Formula	Space group	System	Functional	Result
trigonal MoSSe	#156	isolated sheet, 1 layer	r²SCAN+D3(BJ)	mean nearest-neighbour (NN) spacing 2.446 Å; vertical height h between the lowest and highest atoms 3.212 Å; lattice parameter a 3.236 Å
Ta2Co	I4/mcm	(101) surface, 7.7 Å film	PBE	mean nearest-neighbour (NN) spacing 2.490 Å; slab thickness between the outermost nuclei 6.146 Å; minimum interatomic distance 2.403 Å
(1 0 0) orthorhombic C₄Mg₃Ru surface	#71	3.4 Å film	PBEsol	mean nearest-neighbour (NN) spacing 1.764 Å; slab thickness between the outermost nuclei 3.394 Å; minimum interatomic distance 1.315 Å
(112̄0) trigonal AlB₂P₃ surface	#156	5.1 Å film	PBE	mean nearest-neighbour (NN) spacing 2.005 Å; slab thickness between the outermost nuclei 4.352 Å; minimum interatomic distance 1.926 Å
(1 0 0) tetragonal diplatinum silicide surface	#139	5.9 Å film	PBEsol	mean nearest-neighbour (NN) spacing 2.417 Å; slab thickness between the outermost nuclei 3.933 Å; minimum interatomic distance 2.407 Å
BaCoNiAs2	I-4m2	(100) surface, 5.9 Å film	PBEsol	mean nearest-neighbour (NN) spacing 2.447 Å; slab thickness between the outermost nuclei 4.597 Å; minimum interatomic distance 2.205 Å
(1 1 0) cubic KNaSe surface	#216	10.3 Å film	PBEsol	mean nearest-neighbour (NN) spacing 2.972 Å; slab thickness between the outermost nuclei 8.763 Å; minimum interatomic distance 2.836 Å
BaSrHf2Se12	-	sheet	PBEsol	mean nearest-neighbour (NN) spacing 2.754 Å; vertical height h between the lowest and highest atoms 8.881 Å; lattice parameter a 5.485 Å; mean separation ⟨d⟩ between strontium and its 9 closest neighbors 3.180 Å; mean separation ⟨d⟩ between barium and its 9 closest neighbors 3.225 Å
(1 1 0) B1 sodium bromide surface	-	10.5 Å film	PBEsol	mean nearest-neighbour (NN) spacing 2.893 Å; slab thickness between the outermost nuclei 8.432 Å; minimum interatomic distance 2.841 Å
LiCuS	P63/mmc	(11-20) surface, 5.8 Å film	r2SCAN	mean nearest-neighbour (NN) spacing 2.253 Å; slab thickness between the outermost nuclei 4.363 Å; minimum interatomic distance 2.145 Å
(1 0 0) monoclinic ordered W₀.₅Mo₀.₅Si₂ surface	#12	7.8 Å film	LDA	mean nearest-neighbour (NN) spacing 2.518 Å; slab thickness between the outermost nuclei 6.267 Å; minimum interatomic distance 2.504 Å
ordered Sc₀.₅Al₀.₅N	-	(110)-oriented film, about 8 Å thick ({100} on the underlying cubic axes), with Y for the outermost Sc	LDA	mean nearest-neighbour (NN) spacing 2.043 Å; vertical height h between the lowest and highest atoms 7.153 Å; nearest-neighbour separation between a substitutional atom and the host film 2.159 Å
(0 1 0) orthorhombic ordered W₀.₅Mo₁.₅N surface	#44	6.4 Å film	PBE	mean nearest-neighbour (NN) spacing 2.081 Å; slab thickness between the outermost nuclei 4.550 Å; minimum interatomic distance 2.012 Å
rhombohedral SSeW	#160	isolated sheet, 5 layers	PBE+D3(BJ)	mean nearest-neighbour (NN) spacing 2.452 Å; vertical height h between the lowest and highest atoms 28.06 Å; mean spacing of neighbouring layers 6.199 Å
(1 0 0) tetragonal ordered ZnS₀.₄Se₀.₄Te₀.₂ surface	#119	4.0 Å film	PBE	mean nearest-neighbour (NN) spacing 2.357 Å; slab thickness between the outermost nuclei 3.419 Å; minimum interatomic distance 2.262 Å
MoSi	P213	(001) surface, 7.3 Å film	PBEsol	mean nearest-neighbour (NN) spacing 2.497 Å; slab thickness between the outermost nuclei 5.611 Å; minimum interatomic distance 2.461 Å